Calculated properties

Ag diffusion along the Σ17 (410)[001] symmetric tilt grain boundary in fcc Cu | GGA-PBEsol (remark: the same calculation in r2SCAN missed its lab check) | migration barrier of the pair of substitutional Ag and a vacancy on Cu sites (along [001]): 1.18 eV | migration barrier of the pair of substitutional Ag and a vacancy on Cu sites (along [1-40]): 1.71 eV
diffusion of Ag in the plane of the coincidence interface of Cu(111) with Si-terminated 3C-SiC(111), 13:9 lattice match, 13.9° rotation, strains of -1.4% and -1.4% in SiC | r²SCAN (remark: this method missed its lab check; an idealized interface) | migration barrier of the pair of substitutional Ag and a vacancy on Cu sites (along [-101]): 0.74 eV | migration barrier of the pair of substitutional Ag and a vacancy on Cu sites (along [1-21]): 0.74 eV